compound & space group & system & measured & method & remark & theoretical smallest valence-to-conduction band gap at the same k-point [eV] \\
\hline
PbF2 & P42/mnm & P = 2.5 GPa & PbF2 (cubic, Fm-3m) at ambient pressure: band gap 5.0 eV & HSE06@PBE & - & 4.935 \\
Ga3Sc2Sb5 & Imm2 & fixed Ga3Al2Sb5 cell & - & vdW-DF-C09 & - & 0.580 \\
MgSn5O6 & Pm & P = 5 GPa & - & r2SCAN+D3(BJ) & - & 1.157 \\
Na3VO4 & I-42m & +0.8% (001) biaxial strain & - & PBEsol & - & 4.008 \\
GeC3O8 & C2 & fixed SiC3O8 cell & - & HSE06 & - & 6.497 \\
SnPtSe4 & - & freestanding sheet, under an in-plane biaxial strain of +2.25% & - & PBEsol & - & 1.278 \\
YSc4InN6 & C2/m & +2.4% biaxial strain in the (001) plane, other dimensions held & - & r2SCAN & - & 1.817 \\
CuGaBr4 & P2/m & fixed CuGaCl4 cell & - & HSE06 & doubtful: the step to a band edge, which was taken from another method's bands, may not hold here & 1.495 \\
ordered Ga0.75Al0.25As & Cm & - & Ga0.75Al0.25As (alloy, F-43m): band gap 1.81 eV (film, 300 K, direct, reflectivity) & HSE06@PBE & - & 1.507 \\
BaTiO3 & Amm2 & under uniaxial strain of -2.4% in the [100] direction & unstrained BaTiO3 (tetragonal, P4mm): smallest direct gap 3.05 eV (single crystal, 298 K, from k^2 extrapolation, optical absorption edge) & HSE06 & - & 4.729 \\
ZrSiC2 & R3m & +3.6% biaxial strain in the (0001) plane, other dimensions held & - & HSE06@PBE & - & 1.941 \\
ordered Cd0.5Zn0.5Te & P3m1 & - & - & HSE06 & - & 1.468 \\
ordered Si0.5Ge2.5N4 & Pm & - & - & r2SCAN & - & 2.706 \\
Bi2O2Se & I4/mmm & - & - & revPBE & - & 1.363 \\
defect chalcopyrite CdGa2Se4 & - & -1% (001) biaxial strain & unstrained CdGa2Se4 (I-4): smallest direct gap 2.41 eV (direct, optical absorption) & LDA & - & 1.275 \\
MoSTe & R3m & - & - & PBE0@PBE & - & 2.693 \\